DFT results

N12-SX run on MgTiSe3 (R-3), on the lattice of MgSiSe3 finished: computed smallest direct gap = 1.458 eV